Computed values

organosilicate glass (SiCOH) with one methyl group to three Si (modelled as Si30C10O55H30), one Kr atom, at one cell's bottleneck, centred 1.07 Å from the nearest atom of the undisturbed glass, closest contact Kr to H 2.66 Å | r2SCAN+rVV10 (remark: not checked against measurements; the glass is a bond-switching model) | permeation activation energy E_P (maximum along the most favorable pathway through the glass, measured from the free gas): 0.51 eV | overall diffusion barrier along the optimal minimum-energy path (MEP) through the glass, referenced to the lowest-energy site: 0.73 eV | change in the permeation barrier due to zero-point motion: 0.01 eV
adsorbate-free Ru (0001) facet, S atom (bonded to 3 Ru of the surface) of reacted H2S (split into S (on Ru) and 2 × H (on Ru)), θ = 0.99 nm⁻² | r2SCAN ΔSCF on r2SCAN+rVV10 geometries (remark: not checked against measurements; other products may be lower) | XPS chemical shift of S 2p3/2 vs. S bonded to 2 H in H₂S(g) (adsorbate-free surface work function added): -3.72 eV | initial-state S 2p3/2 binding energy shift (vs. S bound to 2 H in gaseous H₂S, work function of the adsorbate-free surface added): 0.94 eV | relaxation contribution to the S 2p3/2 chemical shift relative to S bonded to 2 H in the free H₂S molecule, after addition of the adsorbate-free substrate's work function: -4.66 eV
the gas-phase reaction ZnCl(NHiPr) → ZnCl(NH2) + propene | PBE0-D3(BJ) (remark: not checked against measurements) | molar enthalpy of reaction, Δ_rH_m, at 298 K: 74.1 kJ mol⁻¹ | molar reaction entropy Δ_rS_m at 298 K and 1 bar: 170 J/(mol K)
substitutional Al on the Ru site at the RuAl(110)/Ti(0001) coincidence interface, substituting on the most compressed Ru site, one antisite atom per 1.26 nm², matched at 10:18 surface cells, rotated by 5.3°, Ti strained by -2.2% and -4.2% | r2SCAN meta-GGA (remark: not checked against measurements; an idealized interface, with no sites tried inside the Ti; a lower structure may exist; a lower, rearranged form isn't counted) | ΔE_seg from a substitutional site in bulk RuAl (negative = attractive): 0.19 eV
gas-phase conversion of NbF₅ to Nb(CH₃O)F₄ via protonolysis by CH₃OH with release of HF | transition-state theory with Eckart tunneling on PW6B95-D3(BJ)//ωB97X-D3(BJ) (remark: the same calculation in ωB97M-V missed its lab check on rates) | log10(k_∞/cm³ molecule⁻¹ s⁻¹) at 100 °C: -14.5 | log10(k_∞/cm³ molecule⁻¹ s⁻¹) at 200 °C: -14.4 | log10(k_∞/cm³ molecule⁻¹ s⁻¹) at 300 °C: -14.2 | log10(k_∞/cm³ molecule⁻¹ s⁻¹) at 400 °C: -14.1
amorphous Ta₂O₅ with 4.7 OH per 100 Å² of surface, reaction [C4H9S]* + HfCl4 → Cl* + [C4H9S]HfCl3 at a full inhibitor layer of butanethiol (bound by BuSH + OH* → C4H9S* + H2O; 3.1 per nm²), supercell area 1.27 nm², p_gas = 10 Pa | transition-state theory on optB88-vdW//r2SCAN+rVV10 (remark: not checked against measurements; a lower path may exist; from a constrained structure, not a true saddle; one patch of a glass that a learned potential made; the products lie above the transition state; the slab has a lower form; the top may be a constrained point on the way into the layer; with estimated vibrations) | log10 of the surface reaction rate constant relative to the adsorbed state, k in s⁻¹, T = 250 °C: 3.3
H-covered Ge(110) surface, apart from the reacting sites, reaction SiH3Cl(g) → SiH2Cl* + H* (dissociative adsorption) at two bonded surface atoms (bare Ge and bare Ge), in-plane supercell area 1.36 nm² | HSE06-D3(BJ)//r2SCAN+rVV10 (remark: not checked against measurements) | ΔE_ads before reaction (negative if bound): -0.50 eV | reaction energy ΔE, separated reactants → product: -1.84 eV
dried amorphous SiO2, with strained, exposed Si and 1.4 free OH per nm², O atom (in C8H11O2Si; bonded to C and Si; one of 2 alike) of reacted SiPh(OMe)3 (split into C8H11O2Si (on O) and CH3O (on Si)), coverage 0.69 per nm² | r2SCAN+rVV10 (remark: one small patch, and a learned potential made the glass; the surface is metastable, as it has a lower form; other products may be lower) | length of the O–C bond: 1.42 Å | length of the O–Si bond: 1.63 Å | perpendicular height above the outermost heavy atom of the adsorbate-free substrate: 2.2 Å
Si-substituted wurtzite Al₀.₇₅Sc₀.₂₅N (cation-site fraction 6.25%) with compensating cation vacancies (cation-site fraction 2.08%), film orientation (0001), +1% biaxial strain, single quasi-random Al₃₂Sc₁₂Si₃N₄₈ supercell, mono-domain | GGA-PBEsol (remark: the same calculation in r2SCAN+rVV10 missed its lab check) | clamped-film piezoelectric coefficient d33,f along the film normal: 14.04 pm/V
gaseous RhBr3⁺, quartet, cation of: rhodium tribromide | ωB97X-D3(BJ) (remark: a ground state's spin is unsure; the ion may have a lower form) | length of the shortest bond between central Rh and ligand Br: 2.225 Å | longest Rh–Br distance from the central atom to a ligand: 2.260 Å | smallest angle between two Rh–Br bonds at the same Rh atom: 106 deg | ∠(Br–Rh–Br)_max: 149 deg
dissociation of cyclo[CH₂CH₂CH₂CHCHCH]* into chd* and H* on the Rh(111) surface, chd: 1,3-cyclohexadiene | harmonic transition-state theory on RPBE//rev-vdW-DF2 | log10 k_fwd (s⁻¹) at 200 °C: 7.1 | log10 k_fwd (s⁻¹) at 300 °C: 8.1 | log10 k_fwd (s⁻¹) at 400 °C: 8.9 | log10 of the site-normalized backward rate constant in s⁻¹ at unit coverages, 300 °C: 7.1
bixbyite indium oxide (space group Ia3̄), Mg_In-V_In complex, charge -1, spin 1/2, on the In site with 6 O at a mean 2.18 Å and the In site with 6 O at a mean 2.19 Å, about C1 symmetry, nucleus: O with 4 In at 2.16 to 2.26 Å, 3.61 Å from the atom with the most spin | r2SCAN on HSE06 geometries (remark: in a test radical the isotropic part was over 25% off the all-electron value) | ¹⁷O isotropic hyperfine coupling constant: -6.42 MHz | ¹⁷O dipolar hyperfine coupling T (A∥ = a_iso + 2T): -3.65 MHz
the gas-phase dissociative electron attachment e⁻ + AlF3(py) → AlF2(py) + F⁻, py: pyridine | r2SCAN-D4//ωB97X-D3(BJ) (remark: not checked against measurements) | thermochemical threshold E_th(0 K): 3.69 eV
beta-silicon nitride, Ta_Si center, charge 0, spin 1/2, about Cs symmetry, nucleus: Si with 4 N at 1.73 to 1.74 Å, 4.59 Å from the atom with the most spin | HSE06 hybrid DFT (remark: the isotropic part lacks core polarization) | isotropic hyperfine constant a(²⁹Si): -19.4 MHz | anisotropic ²⁹Si hyperfine constant b (A∥ = a + 2b): -1.32 MHz
amorphous InGaZnO₄, Ga atom (bonded to 5 O; 2.97 Å from the defect) at interstitial H (charge -1; as a hydroxyl; nearest metals Ga at 2.4 Å, Ga at 2.6 Å, Zn at 2.9 Å, In at 2.9 Å and Zn at 3.0 Å) | LAK on r2SCAN geometries (remark: such values missed their lab check; a learned potential made the glass; it may ionize in a larger cell; metals trap two of the electrons, and in HSE06 such forms are almost never as stable as charge +1; includes a lasting rearrangement of the glass; the sign means little, as η is near 1) | C_Q(⁷¹Ga): 17.3 MHz
amorphous In-Ga-Zn-O (In:Ga:Zn = 4:2:3), O atom (bonded to 3 In and 1 Zn; 2.64 Å from the defect) at interstitial H (charge -1; as H on metal; nearest metals In at 2.0 Å, In at 2.0 Å, In at 2.3 Å, Zn at 3.0 Å and Zn at 3.0 Å) | LAK on r2SCAN geometries (remark: such values missed their lab check; a learned potential made the glass; usually not the lowest form at this charge; includes a lasting rearrangement of the glass) | ¹⁷O QCC (C_Q): -2.83 MHz
titanium vacancy defect in the amorphous phase of Ti₃₈B₂₅N₃₇, unweighted average over sites | PBEsol on r2SCAN geometries (remark: not checked against measurements; a learned potential made the glass; sites were chosen for an easy hop of the host's atom) | vacancy formation energy with μ_Ti = E_bulk(Ti): 3.56 eV
adlayer of Cp on Si-terminated C54-TiSi2(111), slab cell with a surface area of 1.82 nm² | rev-vdW-DF2 | eΦ at an adsorbate coverage of 0.6 per nm²: 4.46 eV | layer-averaged Bader charge of the adsorbates at a surface density of 0.6 nm⁻²: -0.55 e | eΦ at an adsorbate coverage of 1.1 per nm²: 4.33 eV | layer-averaged Bader charge of the adsorbates at a surface density of 1.1 nm⁻²: -0.55 e | eΦ at an adsorbate coverage of 2.2 per nm²: 4.20 eV | layer-averaged Bader charge of the adsorbates at a surface density of 2.2 nm⁻²: -0.57 e
bare NiSi(010), in the setting Pnma, whose b is the shortest axis, Cl atom (in ClSi; bonded to Si) of reacted SiCl2 (split into ClSi (on Ni and Si) and Cl (on Si)), coverage 0.89 per nm² | r2SCAN ΔSCF on r2SCAN+rVV10 geometries (remark: its lab check passed, but had no case like this; the thin slab distorts; the surface is metastable, as it has a lower form; other products may be lower) | Cl 2p3/2 core-level binding energy relative to E_F (calibrated against one experimental peak): 198.52 eV
an isolated pair of neutral Na and Tl atoms, lowest electronic state found, the interaction energy over the bare nuclei's repulsion | scalar-relativistic r2SCAN (remark: not checked against measurements) | V(r)/[Z₁Z₂e²/(4πε₀r)] at a separation of 0.6 Å: 0.0354 | V(r)/[Z₁Z₂e²/(4πε₀r)] at a separation of 0.7 Å: 0.0245 | V(r)/[Z₁Z₂e²/(4πε₀r)] at a separation of 0.8 Å: 0.0175
gaseous MoCl4(OMe), name: tetrachloro(methoxo)molybdenum | binary-encounter-Bethe (BEB) theory on Hartree-Fock orbitals with an ωB97M-V threshold (remark: not checked against measurements; its ionization threshold is unsure; Hartree-Fock's electronic state may differ from DFT's) | total electron ionization cross section at 10 eV: 0.0738 Å² | total electron ionization cross section at 12 eV: 0.279 Å² | total electron ionization cross section at 15 eV: 2.07 Å² | total electron ionization cross section at 20 eV: 6.56 Å² | total electron ionization cross section at 30 eV: 13.0 Å² | total electron ionization cross section at 50 eV: 18.5 Å²
amorphous In-Ga-Zn-O (In:Ga:Zn = 1:2:1), 99 O atoms, non-defective cell, melt-quench realization 1 | HSE06 on r2SCAN geometries (remark: such values missed their lab check; a learned potential made the glass) | overall mean magnitude of the ¹⁷O NMR quadrupolar coupling C_Q: 4.15 MHz | site-averaged magnitude of the ¹⁷O NMR quadrupolar coupling C_Q (57 sites with 3 metal atoms in the first coordination shell): 5.19 MHz | site-averaged magnitude of the ¹⁷O NMR quadrupolar coupling C_Q (42 sites with 4 metal atoms in the first coordination shell): 2.73 MHz
aqueous-phase deprotonation step [MoOF₄(H₂O)] → [MoOF₄(OH)]⁻ + H⁺ | ωB97M-V/C-PCM//B3LYP-D4 with no outer waters and a literature proton hydration energy (remark: the same calculation in ωB97M-V/SMD missed its lab check) | ionisation constant pKa at 25 °C: -5.7
interstitial hydrogen in amorphous indium zinc oxide (In:Zn = 1:5), model 5 (150 atoms/cell) | r2SCAN + transition-state theory (remark: a learned potential made the glass; the activation energy is too high, to judge by measurements) | log10 D (cm²/s) at 100 °C, q = +1: -16.0 | log10 D (cm²/s) at 200 °C, q = +1: -12.8 | log10 D (cm²/s) at 300 °C, q = +1: -10.6 | log10 D (cm²/s) at 400 °C, q = +1: -9.1
amorphous indium zinc oxide with an atomic In:Zn ratio of 1:3, O atom (bonded to 1 In and 3 Zn; to 1 In and 4 Zn without the defect; 2.43 Å from the defect) at an O vacancy (charge 0; the missing O was bonded to 2 In and 2 Zn; nearest metals Zn at 1.5 Å, In at 1.9 Å, In at 2.4 Å, Zn at 2.6 Å and Zn at 3.0 Å) | r2SCAN meta-GGA (remark: not checked against measurements; a learned potential made the glass; it may ionize in a larger cell; includes a lasting rearrangement of the glass; with the core hole its sign may differ) | O 1s XPS binding energy shift (initial-state approximation) referenced to the mean of all O sites in the defect-free film: -0.13 eV | initial-state contribution to the O 1s binding energy shift, referenced to the same atom with no defect present: 0.02 eV
Ru_Ni substitution at the Σ3 (112)[11̄0] STGB in CsCl-type NiAl, 2.49 solutes per nm² of boundary | r2SCAN + Landauer transport (remark: this method missed its lab check on pure metals' clean boundaries; may not be converged) | excess specific resistance relative to the clean boundary: 0.179 fΩ m² | resistance-area product: 0.470 fΩ m² | mean electron reflectivity: 33.0 % | G/A (Landauer): 0.7020 ×10¹⁵ S/m²
Ge grain boundary diffusion along the Σ9 (221)[11̄0] symmetric tilt boundary in fcc Cu | RPBE (remark: the same calculation in r2SCAN missed its lab check) | relative energy of substitutional Ge, referenced to the most stable Ge state there: 0.00 eV | relative energy of the substitutional Ge–vacancy pair on Cu sites, referenced to the most stable Ge state there: 0.45 eV | energy of the Ge interstitial/interstitialcy relative to the lowest-energy Ge configuration there: 0.84 eV
adsorbate-free Mo (110) facet, S atom (bonded to 2 C, and to Mo of the surface) of intact adsorbed thiophene, θ = 0.89 nm⁻² | PBEsol ΔSCF on r2SCAN+rVV10 geometries (remark: its lab check passed, but had no case like this; at best metastable, as a reacted form is lower) | S 2p3/2 core-level binding energy relative to E_F (calibrated against one experimental peak): 163.25 eV
gas-phase ion-pair formation e⁻ + TaMe4 → TaMe3⁺ + CH3⁻ + e⁻ | ωB97M-V//ωB97X-D3(BJ) (remark: not checked against measurements; a structure keeps a stray imaginary mode) | thermochemical threshold E_th(0 K): 9.22 eV
the transition state of the gas-phase reaction CH3CH2SH + cyclo[NHSiH2NHSiH2] → CH3CH2SSiH2NHSiH2NH2, singlet path; second reactant: a molecular model of a silazane ring of two Si; surface modeled: silicon nitride | ωB97X-D3(BJ) | bond-breaking H···S distance: 1.57 Å | order of the breaking hydrogen-sulfur bond from Mayer analysis: 0.61 | bond-breaking Si···N distance: 1.89 Å | order of the breaking silicon-nitrogen bond from Mayer analysis: 0.78 | length of the developing hydrogen–nitrogen bond: 1.37 Å | Mayer bond order of the forming H-N bond: 0.32
amorphous Al₂O₃ with 7.2 OH per 100 Å² of surface, reaction C3H9OSi* + H2 → C3H10OSi + H* at a full inhibitor layer of chlorotrimethylsilane (bound by SiMe3Cl + H* → SiC3H9* + HCl; 2.7 per nm²), supercell area 1.11 nm², p_gas = 10 Pa | transition-state theory on optB88-vdW//r2SCAN+rVV10 (remark: r2SCAN+rVV10 missed its lab check on layers' densities and losses; one patch of a glass that a learned potential made; the slab has a lower form) | activation energy for reaction out of the adsorbed state from the Arrhenius equation at 250 °C: 1.83 eV | log10 of the surface reaction rate constant relative to the adsorbed state, k in s⁻¹, T = 250 °C: -6.2 | log10 of the reaction probability per surface collision at 250 °C: -21.2
MoCl₅ adsorbed on the Ir(111)(2×2)-O surface with O in fcc hollows at 1/4 ML, molecular adsorption, coverage 0.98 nm⁻² | r2SCAN+rVV10 (remark: not checked against measurements; at best metastable, as a reacted form is lower in r2SCAN+rVV10; a bond of the surface opens) | binding energy to the surface (negative if bound): -3.32 eV